DFT results

The band of the antisymmetric Hf-O stretch of O bonded to three Hf (mixed with the skeletal bend at Hf bonded to seven O; antisymmetric Hf-O stretch of O bonded to two Hf; one mode per cell) at the reacting site before the step (O)2HfCl2* + H2O → (O)2HfCl(OH)* + HCl (earlier: HfCl4 binds at O-H and loses Cl as HCl, then the grafted group loses Cl as HCl to another O-H) on hydroxylated m-HfO2(-111) with 2.3 terminal and 2.3 bridging OH groups per nm² (1.3 nm² cell) was studied in rev-vdW-DF2 (remark: not checked against measurements; less sure, as it couples to atoms that were held), where its per-cell infrared absorption intensity for light polarized normal to the surface equals 19 km/mol. The band of the bend of GeH bonded to three Si (2 modes per cell) at the reacting site before the step I* + H* → HI(g) (at facing atoms of two dimer rows (Si-I and Ge-H)) on Si(001)-(2×1) surface terminated with hydrogen except at the reaction site (2.4 nm² cell) was studied in r²SCAN+rVV10 (remark: not checked against measurements), where its per-cell infrared absorption intensity for light polarized normal to the surface equals 0.2 km/mol. Within GGA-PBEsol, the band of the symmetric C-H stretch of CH2 bonded to two C (mixed with the symmetric C-H stretch of CH3 bonded to C; one mode per cell) at the reacting site after the step O-H* + O-Si(nPr)Cl2* → (O)2Si(nPr)Cl* + HCl (earlier: Si(nPr)Cl3 binds at O-H and loses Cl as HCl) on a-SiO2 surface at a coverage of 4.1 OH/nm² (1.5 nm² cell) (remark: not checked against measurements; one small patch, and a learned potential made the glass; the product may have lower forms) is found to have a per-cell infrared absorption intensity for light polarized normal to the surface of 15 km/mol. The band of the rock of CH3 bonded to C (mixed with the bend of CH bonded to two C and Ir; 3 modes per cell) at the reacting site after the step Pt(MeCp)Me3 → Pt(MeCp)Me2* + Me* on Ir(111) with no preadsorbed species (1.0 nm² cell) was studied in r²SCAN+rVV10 (remark: not checked against measurements; other bonds also changed, which the equation doesn't show; the product may have lower forms), where its per-cell infrared absorption intensity for light polarized normal to the surface equals 0.9 km/mol. Within rev-vdW-DF2, the band of the antisymmetric Hf-O stretch of O bonded to Hf and Zr (mixed with the Zr-O stretch of O bonded to Hf and Zr; antisymmetric Zr-O stretch of O bonded to Hf and three Zr; 2 modes per cell) at the reacting site after the step O-H* + O-HfCl3* → (O)2HfCl2* + HCl (earlier: HfCl4 binds at O-H and loses Cl as HCl) on OH-terminated monoclinic ZrO2(-111) (4.5 bridging OH nm⁻²) (1.3 nm² cell) (remark: not checked against measurements; the product may have lower forms; less sure, as it couples to atoms that were held) is found to have a per-cell infrared absorption intensity for light polarized normal to the surface of 6.1 km/mol. The band of the Si-H stretch of SiH2 bonded to two O (the higher in wavenumber of 2 such; one mode per cell) at the reacting site after the step O-H* + O-SiH2(NHtBu)* → (O)2SiH2* + tBuNH2 (earlier: SiH2(NHtBu)2 binds at O-H and loses NHtBu as tBuNH2) on a-InGaZnO4 surface at a coverage of 6.9 OH/nm² (1.2 nm² cell) was studied in GGA-PBEsol (remark: not checked against measurements; one small patch, and a learned potential made the glass; the product may have lower forms; rough, from few k-points), where its per-cell infrared absorption intensity summed over x and y in the surface plane equals 4.2 km/mol. Within GGA-PBEsol, the band of the rock of CH3 bonded to Si (the higher in wavenumber of 2 such; 2 modes per cell) at the reacting site after the step N-H* + SiMe3(NMe2) → N-SiMe2(NMe2)* + CH4 on (0001) face of beta-Si3N4 carrying 6.0 NH2 sites and 6.0 NH sites per nm² (1.5 nm² cell) (remark: not checked against measurements; the product may have lower forms) is found to have a per-cell infrared absorption intensity for light polarized normal to the surface of 22 km/mol. The band of the symmetric Ru-C stretch of CH3 bonded to three Ru (one mode per cell) at the reacting site after the step InMe3 → InMe2* + Me* on Ru(0001) with no preadsorbed species (1.0 nm² cell) was studied in r²SCAN+rVV10 (remark: not checked against measurements; the product may have lower forms), where its per-cell infrared absorption intensity for light polarized normal to the surface equals 0.2 km/mol. The band of the rock of CH3 bonded to Si (the 3rd highest in wavenumber of 3 such; one mode per cell) at the reacting site after the step N-H* + SiMe3(NMe2) → N-SiMe3* + HNMe2 on GaN(10-10) passivated with one NH2 group on every outermost Ga and one H atom on every outermost N (1.0 nm² cell) was studied in GGA-PBEsol (remark: not checked against measurements; another conformer than in r2SCAN+rVV10; the product may have lower forms; rough, from few k-points), where its per-cell infrared absorption intensity summed over x and y in the surface plane equals 3.8 km/mol. Within rev-vdW-DF2, the band of the Ge-H stretch of GeH bonded to three Ge (one mode per cell) beside the reacting site before the step PH3(g) → PH2* + H* (at two bonded surface atoms (bare Ge and bare Ge)) on otherwise H-terminated Ge(110) (1.4 nm² cell) (remark: not checked against measurements) is found to have a per-cell infrared absorption intensity for light polarized normal to the surface of 15 km/mol. Within GGA-PBEsol, the band of the Si-C stretch of CH3 bonded to Si (one mode per cell) at the reacting site before the step Cl* + SiMe3* → SiMe3Cl (earlier: SiMe3Cl dissociates at its bond to Cl) on Mo(110) with no preadsorbed species (1.1 nm² cell) (remark: not checked against measurements) is found to have a per-cell infrared absorption intensity for light polarized normal to the surface of 1.8 km/mol.